formula, symmetry, system, theory, remark, result
Zn4SeS3, P-43m, "interstitial O, an ordered alloy", r2SCAN, the spin is unsure; a lower state may be missing, number of unpaired electrons in the +1 charge state 1; number of unpaired electrons in the 0 charge state 0.0; number of unpaired electrons in the -2 charge state 0.0; O local moment for q = +1 (PAW sphere) 0.16 μ_B
"hydroxylated monoclinic ZrO2(-111), with 4.5 bridging OH per nm²", -, "F atom (bonded to S, and to Zr of the surface) of intact adsorbed SF6, coverage 0.75 per nm²", r2SCAN+rVV10, -, F–S bond length 1.60 Å; adsorbate–surface F–Zr bond length 2.68 Å; height relative to the topmost heavy atom of the surface before adsorption 1.0 Å
"initially bare GaN(10-10), after adsorbing 9.1 HBr per nm²", -, 0.99 nm² cell, r2SCAN+rVV10, "a rebuilt layer, which a real surface needn't reach", "average Bader atomic charge before the modification, for lifted surface N bonded to 3 of the added H -1.59 e; post-modification mean Bader charge, lifted surface N bonded to 3 added H -1.10 e"
"one Kr atom on free-standing monolayer h-BN with a 16-atom hole (four rings, fused as in pyrene) whose 10 rim atoms each carry one H", -, "the relaxed defect's faces differ, one named the top side", r2SCAN+rVV10, r2SCAN+rVV10 missed its lab check on the few such cases measured, "adsorption energy (in its physisorption well on the way in from above, negative if bound) -0.148 eV"
"silicon (100)-(2×1) surface whose dimers each carry one NH2 and one H, with NH2 always on the same side of the row", -, "etch step (*Si)2(*SiH)Si(NH2) + HF(g) + H2O(g) → (*Si)(*SiH)SiF(NH2) + *SiH + H2O(g) (HF breaking the Si-Si back bond, with H2O as the proton's relay), simulation cell of 1.18 nm²", HSE06-D3(BJ)//r2SCAN+rVV10, not checked against measurements, simultaneous adsorption energy of both reactant molecules (below zero when bound) -1.33 eV
"hydroxylated rutile SnO2(110), with 4.7 terminal OH and 4.7 bridging OH per nm²", -, "Ga atom (in CH3Ga; bonded to C, and to 4 O of the surface) of the adsorbed product of the step O-H* + O-GaMe2* → (O)2GaMe* + CH4 (earlier: GaMe3 binds at O-H and loses Me as CH4), coverage 0.78 per nm²", PBEsol ΔSCF on r2SCAN+rVV10 geometries, "its lab check passed, but had no case like this; its calibration, in a metal, may not carry over; the product may have lower forms", BE(Ga 2p3/2) relative to E_vac of the surface prior to adsorption (single-line experimental calibration) 1122.84 eV
amorphous gallium zinc oxide with an atomic Ga:Zn ratio of 1:5, -, "O atom (neighbours Ga at 1.89 Å (which has 4 O), Zn at 1.92 Å (3 O), Zn at 2.15 Å (4 O), Zn at 2.25 Å (5 O)), melt-quench model no. 3, without defects", r2SCAN, not checked against measurements; a learned potential made the glass, initial-state oxygen 1s core-electron binding energy minus its mean value in the film without defects 0.71 eV
TaC, Fm-3m, "interstitial Ar, Ar takes a site of C and pushes that atom out, under 1 bar of Ar, if no compound forms", RPBE on rescaled r2SCAN geometries, "not checked against measurements; the small cell strains the interstitial, raising its energy", log10 of the argon solubility (atoms per host atom) at 100 °C -200.7; log10 of the argon solubility (atoms per host atom) at 400 °C -113.9; log10 of the argon solubility (atoms per host atom) at 800 °C -73.6